Cr2ZrTe4 (space group No. 164) | r2SCAN+rVV10 | energy of formation: -0.6 eV/atom
BiCuRuS4 (space group No. 4) | HSE06+D3 | energy of formation: -0.4 eV/atom
MgPt2Al (space group No. 225) | r2SCAN | energy of formation: -1.0 eV/atom
KTa3W2Ru4As2 (space group P4/mmm) | r2SCAN+rVV10 | energy of formation: -0.2 eV/atom
Zn2W3O8 (space group No. 186) | r2SCAN | energy of formation: -2.0 eV/atom
Cs2Li2SeS (space group No. 11) | HSE06 | energy of formation: -1.3 eV/atom
BaRu2Ga6 (space group No. 139) | r2SCAN | energy of formation: -0.4 eV/atom
Ni2Ir3Pt3 (space group No. 129) | r2SCAN | energy of formation: -0.1 eV/atom
RbKCuVSe4 (space group C2/c) | r2SCAN+rVV10 | energy of formation: -1.1 eV/atom
Li2BaSnSe4 (space group I-42m) | r2SCAN | energy of formation: -1.4 eV/atom
Cu7Sb2Te2 (space group No. 99) | r2SCAN | energy of formation: 0.0 eV/atom
Fe15O16 (space group No. 2) | r2SCAN+U+rVV10 | energy of formation: -1.5 eV/atom